Calculated properties

Calculations on the (100) surface of Y3Te2Se [I4/mmm] (8.4 Å film) with LDA yield a DOS within ~0.2 eV of E<sub>F</sub> of 0.786 states/eV per atom. With r2SCAN, we obtain for the monoclinic Pd<sub>8</sub>Si<sub>2</sub>S (110) surface [C2/m] (11.5 Å thick film) a DOS within ~0.2 eV of E<sub>F</sub> of 0.435 states/eV per atom. With r²SCAN+SOC, we obtain for Ru2AuAl3 [P4/mmm] a DOS within ~0.2 eV of E<sub>F</sub> of 0.215 states/eV per atom. With optB86b-vdW, we obtain for the triclinic Bi<sub>2</sub>HgSn<sub>2</sub> (001) surface [P-1] (5.7 Å thick film) (remark: doubtful) a DOS within ~0.2 eV of E<sub>F</sub> of 0.720 states/eV per atom.